Computed values

* triclinic TiLi2Cs2O4 (P-1, #2): r²SCAN shifted to the HSE06 gap refractive index at 589 nm (at 30° from b) 1.79, refractive index at 589 nm (at 29° from a) 1.82, refractive index at 589 nm (at 29° from c) 1.84
* tetragonal NbMnRa2O6 (I4/mmm, #139): r²SCAN+U shifted to the HSE06 gap refractive index at 589 nm (across c) 2.34, refractive index at 589 nm (along c) 2.17
* Tl3La2HoTe6 (C2/m): r²SCAN+rVV10 shifted to the HSE06 gap refractive index at 589 nm (along b) 3.37, refractive index at 589 nm (at 20° from a) 3.37, refractive index at 589 nm (at 38° from c) 3.38
* monoclinic PuCuRbCl5 (C2/c, #15): r²SCAN+rVV10 shifted to the HSE06 gap refractive index at 589 nm (at 27° from c) 1.79, refractive index at 589 nm (at 48° from a) 1.85, refractive index at 589 nm (along b) 1.87
* monoclinic sodium orthoborate (Na3BO3) (P21/c, #14): r²SCAN shifted to the HSE06 gap refractive index at 589 nm (along b) 1.51, refractive index at 589 nm (at 61° from a) 1.54, refractive index at 589 nm (at 27° from c) 1.54
* monoclinic C8H12Br4CuN6 (P21/c, #14): r²SCAN+rVV10 shifted to the HSE06 gap refractive index at 589 nm (along b) 1.94, refractive index at 589 nm (at 49° from a) 1.98, refractive index at 589 nm (at 38° from c) 2.19
* monoclinic YNd2K3Se6 (C2/m, #12): r²SCAN+rVV10 shifted to the HSE06 gap refractive index at 589 nm (perpendicular to the ab plane) 2.31, refractive index at 589 nm (along b) 2.49, refractive index at 589 nm (along a) 2.49
* orthorhombic Ti2Mg2SrO7 (Imm2, #44): r²SCAN shifted to the HSE06 gap refractive index at 589 nm (along a) 2.16, refractive index at 589 nm (along b) 2.08, refractive index at 589 nm (along c) 2.11
* trigonal Ga3Sr3Ge2SbO14 (P321, #150): r²SCAN shifted to the HSE06 gap refractive index at 589 nm (across c) 1.77, refractive index at 589 nm (along c) 1.81
* AgCrF6 (P-1): r²SCAN+U shifted to the HSE06 gap refractive index at 589 nm (at 12° from b) 1.98, refractive index at 589 nm (at 39° from c) 2.11, refractive index at 589 nm (at 50° from a) 2.26
* monoclinic MgTeCl6 (C2/m, #12): r²SCAN shifted to the HSE06 gap+SOC refractive index at 589 nm (along b) 2.21, refractive index at 589 nm (at 32° from a) 2.31, refractive index at 589 nm (at 50° from c) 2.32
* monoclinic BeTlKCl4 (P21/m, #11): r²SCAN+rVV10 shifted to the HSE06 gap refractive index at 589 nm (nearly perpendicular to the bc plane) 1.81, refractive index at 589 nm (along b) 1.83, refractive index at 589 nm (at 7° from c) 1.84
* trigonal CoBiTeO6 (P-31c, #163): r²SCAN+U shifted to the HSE06 gap refractive index at 589 nm (across c) 2.35, refractive index at 589 nm (along c) 2.31
* trigonal IrHgRbF6 (P312, #149): r²SCAN shifted to the HSE06 gap+SOC refractive index at 589 nm (across c) 2.47, refractive index at 589 nm (along c) 1.56
* hexagonal MoW2Se2S4 (P-6m2, #187): r²SCAN+rVV10 shifted to the HSE06 gap refractive index at 589 nm (across c) 4.87, refractive index at 589 nm (along c) 3.07
* tetragonal AmFr2F8 (I4/mmm, #139): r²SCAN shifted to the HSE06 gap refractive index at 589 nm (across c) 1.72, refractive index at 589 nm (along c) 1.76
* tetragonal Na4GeS4 (P-421c, #114): r²SCAN shifted to the HSE06 gap refractive index at 589 nm (across c) 2.05, refractive index at 589 nm (along c) 2.04
* triclinic Mn2KO4 (P-1, #2): r²SCAN+U shifted to the HSE06 gap refractive index at 589 nm (nearly perpendicular to the ab plane) 1.90, refractive index at 589 nm (at 37° from b) 2.24, refractive index at 589 nm (at 41° from a) 2.36
* LaCu3Se3 (R-3): r²SCAN shifted to the HSE06 gap refractive index at 589 nm (across c) 3.44, refractive index at 589 nm (along c) 3.76
* triclinic Al2Ru3Si3 (P-1, #2): r²SCAN shifted to the HSE06 gap refractive index at 589 nm (at 21° from b) 4.27, refractive index at 589 nm (nearly perpendicular to the ab plane) 4.73, refractive index at 589 nm (at 32° from a) 5.11
* monoclinic Bi3Ag2NaS6 (C2/m, #12): r²SCAN shifted to the HSE06 gap+SOC refractive index at 589 nm (at 11° from a) 4.44, refractive index at 589 nm (along b) 4.79, refractive index at 589 nm (at 23° from c) 4.72
* orthorhombic Ca3TeO4Br2 (Amm2, #38): r²SCAN shifted to the HSE06 gap refractive index at 589 nm (along a) 1.96, refractive index at 589 nm (along b) 1.96, refractive index at 589 nm (along c) 1.85
* monoclinic TiMn7Ca4Sr4O24 (Cm, #8): r²SCAN+U shifted to the HSE06 gap refractive index at 589 nm (along b) 2.85, refractive index at 589 nm (nearly perpendicular to the bc plane) 2.88, refractive index at 589 nm (at 8° from c) 2.90
* monoclinic Ca3YMn3O15B4 (Pm, #6): r²SCAN+U shifted to the HSE06 gap refractive index at 589 nm (nearly perpendicular to the bc plane) 1.88, refractive index at 589 nm (at 5° from c) 1.88, refractive index at 589 nm (along b) 1.93
* triclinic C28H30N4NiO8 (P-1, #2): r²SCAN+rVV10 shifted to the HSE06 gap refractive index at 589 nm (at 30° from c) 1.66, refractive index at 589 nm (at 35° from b) 1.69, refractive index at 589 nm (at 26° from a) 1.88
* rhombohedral SrTl3Rb3Br8 (R-3m, #166): r²SCAN+rVV10 shifted to the HSE06 gap refractive index at 589 nm (across c) 1.85, refractive index at 589 nm (along c) 1.83
* triclinic Fe5Te6O18Cl2 (P1, #1): r²SCAN+U+rVV10 shifted to the HSE06 gap refractive index at 589 nm (at 18° from c) 2.32, refractive index at 589 nm (at 41° from b) 2.38, refractive index at 589 nm (at 13° from a) 2.49
* monoclinic Zr2CrTl2S6 (C2/m, #12): r²SCAN shifted to the HSE06 gap refractive index at 589 nm (nearly perpendicular to the bc plane) 2.25, refractive index at 589 nm (along b) 2.62, refractive index at 589 nm (at 8° from c) 2.77
* monoclinic RePb2O5 (P2/c, #13): r²SCAN shifted to the HSE06 gap refractive index at 589 nm (nearly perpendicular to the bc plane) 1.77, refractive index at 589 nm (at 4° from c) 2.24, refractive index at 589 nm (along b) 2.65
* tetragonal Mg2GeS4 (I-42m, #121): r²SCAN shifted to the HSE06 gap refractive index at 589 nm (across c) 2.15, refractive index at 589 nm (along c) 2.10
* rhombohedral LaCsO2 (R-3m, #166): r²SCAN shifted to the HSE06 gap refractive index at 589 nm (across c) 1.97, refractive index at 589 nm (along c) 1.90
* Sr3P2F (C2/c): r²SCAN+rVV10 shifted to the HSE06 gap refractive index at 589 nm (at 39° from a) 2.64, refractive index at 589 nm (along b) 2.69, refractive index at 589 nm (at 49° from c) 2.93